Simulation summary

trisilylamine adsorbed on a free monolayer of WSe2, molecular adsorption, coverage 0.66 nm⁻² / r²SCAN+rVV10 / shortest non-bonded adsorbate Si to surface Se distance 4.01 Å